| Crystal | System | Theory | Remark | Result |
|---|---|---|---|---|
| gas-phase DI channel e⁻ + AlH3 → 2e⁻ + AlH2⁺ + H | - | PBE0-D3(BJ)//ωB97X-D3(BJ) | not checked against measurements | reaction threshold energy from thermochemistry at 0 K 10.59 eV |
| Ge–Ge scission by F⁻ in aqueous media (germanium modeled as the GeH(GeH3)2–GeH3 cluster) | microsolvated by 3 additional H2O, c(etchant) = 1 mol/L, direct path without an adduct | r²SCAN-D4/SMD//B3LYP-D4 | this method missed its lab check; the change with temperature is unreliable; ωB97M-V's barriers for Ge and SiGe are far above those from measured etch rates | log10 of the pseudo-first-order Eyring rate constant per bond in s⁻¹ at 80 °C and 1 mol/L etchant -10.7 |